r2SCAN meta-GGA run on CaPt4Ga2 in P42/mnm, (101) surface finished: surface formation energy = 1.47 J/m2